First-principles data

r2SCAN+rVV10, against HSE06's band edges run on Zn3TeSe2 [Cc, monoclinic], Be at an interstitial site finished: defect's donor level, below the conduction-band bottom = 0.62 eV, defect's deepest level, from the nearer band edge = 0.62 eV
a hydrogen-like model (on r2SCAN's band mass) run on In3GaO6 [Ia-3, cubic], Na at an interstitial site (remark: a hydrogen-like estimate) finished: defect's donor level, below the conduction-band bottom = 0.02 eV, defect's deepest level, from the nearer band edge = 0.02 eV
r2SCAN, against HSE06's band edges run on Be2GeSiN4 [I-4, tetragonal], Cu incorporated on the Be sublattice finished: defect's donor level, below the conduction-band bottom = 3.76 eV, depth of Cu's deepest level = 2.25 eV, defect's acceptor level, above the valence-band top = 2.47 eV
r2SCAN, against HSE06's band edges run on AgAsS [Pnma, orthorhombic], H at an interstitial site finished: defect's donor level, below the conduction-band bottom = 0.08 eV, defect's deepest level, from the nearer band edge = 0.08 eV, defect's acceptor level, above the valence-band top = 0.53 eV, formation energy of interstitial H⁺ at the valence-band top = 1.15 eV
r2SCAN, against HSE06's band edges run on magnesium heptaboride (MgB7) [Imma, orthorhombic], Co incorporated on the B sublattice finished: defect's donor level, below the conduction-band bottom = 1.41 eV, defect's acceptor level, above the valence-band top = 1.99 eV, defect's deepest level, from the nearer band edge = 0.75 eV
a hydrogen-like model (on r2SCAN+rVV10's band mass) run on Bi3O2S3 [I4/mmm, tetragonal], Al at an interstitial site (remark: a hydrogen-like estimate) finished: defect's donor level, below the conduction-band bottom = 0.00 eV
r2SCAN+rVV10, against HSE06's band edges run on Ag2GeSe2S [Cmc21, orthorhombic], Pd at an interstitial site finished: defect's donor level, below the conduction-band bottom = 0.82 eV, defect's deepest level, from the nearer band edge = 0.25 eV
a hydrogen-like model (on r2SCAN's band mass) run on ScGa3N4 [Cm, monoclinic], Ag at an interstitial site (remark: a hydrogen-like estimate) finished: defect's donor level, below the conduction-band bottom = 0.02 eV
r2SCAN, against HSE06's band edges run on calcium pyroniobate (Ca2Nb2O7) [P21, monoclinic], Mo incorporated on the Nb sublattice finished: defect's donor level, below the conduction-band bottom = 1.00 eV, defect's acceptor level, above the valence-band top = 4.13 eV, defect's deepest level, from the nearer band edge = 1.00 eV, peak of the defect's emission = 2.71 eV, defect's classical barrier to capture = 2.05 eV
r2SCAN, against HSE06's band edges run on silver orthothiophosphate (Ag3PS4) [Pmn21, orthorhombic], Li at an interstitial site finished: defect's donor level, below the conduction-band bottom = 0.32 eV, defect's acceptor level, above the valence-band top = 1.92 eV, defect's deepest level, from the nearer band edge = 0.32 eV
a hydrogen-like model (on r2SCAN's band mass) run on tungstia (WO3) [P21/c, monoclinic], Zn at an interstitial site (remark: a hydrogen-like estimate) finished: defect's donor level, below the conduction-band bottom = 0.02 eV, defect's deepest level, from the nearer band edge = 0.06 eV
r2SCAN, against HSE06's band edges run on Ca2Ge7O16 [P-4b2], interstitial Si finished: defect's donor level, below the conduction-band bottom = 1.93 eV, defect's deepest level, from the nearer band edge = 1.93 eV